Experiment gives Li3Sb (P63/mmc) a density of 2.98 g/cm³ (α, Na3As type, X-ray density). With DFT-PBE, we obtain for α-Li3Sb a density of 3.00 g/cm³ and a cohesive energy of 2.52 eV/atom.